DFT results

| compound | system | method | remark | core-level Zr 3d5/2 binding energy (from the vacuum level of the adsorbate-free surface, calibrated to one measured line) [eV] |
|---|---|---|---|---|
| bare (-111) surface of monoclinic ZrO2 | surface Zr atom (bonded to 6 O, and to O of the adsorbate; 1.4 Å below the adsorbate-free surface's top heavy atom; one of 2 alike) beside reacted dicobalt hexacarbonyl tert-butylacetylene (rearranged), surface concentration Γ = 0.75 nm⁻² | HSE06 ΔSCF on r2SCAN+rVV10 geometries | its lab check passed, but had no case like this; its calibration, in a metal, may not carry over; other products may be lower; less sure for a transition metal in a compound | 186.87 |